Compound	Space group	Case	Theory	Remark	Conduction band minimum below the vacuum level [eV]
orthorhombic AuCs3Ge4	#59	(100) surface plane, 10.7 Å slab	r2SCAN meta-GGA	-	2.11
monoclinic CuLaCaTe3	#11	(010) surface plane, 8.6 Å slab	HSE06 hybrid DFT	-	3.13
orthorhombic Zn2Cd3Se2Te3	#44	(100) surface plane, 4.3 Å slab	PBEsol+D3(BJ)	-	3.68
Te2As2Se	-	2D form	vdW-DF3-opt2	-	4.42
ScTeI	Pmmn	sheet, 3 layers	DFT-LDA	-	4.74
orthorhombic Bi2SeO6	#68	(110) surface plane, 10.7 Å slab	SCAN+rVV10	-	3.85
Ba4SbBr5	C2/m	(110) surface, 9.5 Å film	HSE12	-	1.92
orthorhombic Cd2MgO3	#36	(100) surface plane, 10.5 Å slab	DFT-LDA	-	5.14
hexagonal AlRbPH	#186	(11-20) surface plane, 5.9 Å slab	WC	-	2.11
W2S3Te	C2/m	sheet, 2 layers	DFT-LDA	-	3.66
Al2Si2O7	-	(010) slab, about 12 Å thick, orientation given in the ordered crystal's axes, with indium in place of the outermost aluminum	GGA-PBEsol	-	3.38
cubic thallium(I) chloride	#225	(110) surface plane, 11.2 Å slab	sX-LDA	-	3.33
monoclinic aluminium sulfide	#12	(100) surface plane, 14.9 Å slab	rev-vdW-DF2	-	4.59
AlGa3PSb3	-	(11-20) slab, about 8 Å thick, orientation given in the ordered crystal's axes, with bismuth in place of the outermost antimony	r2SCAN meta-GGA	-	3.65
tetragonal HfBa2O4	#139	(001) surface plane, 20.0 Å slab	HSE06@PBE	doubtful: the cell, or its vacuum, may be too small for this result	0.82
Ba4SbI5	C2/m	(100) surface, 10.1 Å film	GGA-PBEsol	-	2.75
orthorhombic K2RbCl3	#71	(010) surface plane, 12.7 Å slab	TPSS	-	0.91
arsenic(III) oxide	-	Ge_As (site 2 of 2) in a sheet, site fraction 1/8	r2SCAN+D3(BJ)	doubtful	4.57
rhombohedral HgAsP	#160	(11-20) surface plane, 10.2 Å slab	GGA-PBEsol	-	4.52
tetragonal RaPo3	#127	(100) surface plane, 12.3 Å slab	BEEF-vdW	-	4.12
tetragonal In2CuAsSe2	#119	(100) surface plane, 4.2 Å slab	r2SCAN meta-GGA	-	4.14
monoclinic Ti2ScKO6	#15	(001) surface plane, 8.8 Å slab	r2SCAN meta-GGA	-	2.35
tetragonal magnesium boron nitride	#123	(110) surface plane, 4.4 Å slab	HISS	-	2.57
triclinic LiC2HO2	#2	(010) surface plane, 9.4 Å slab	HISS	-	2.55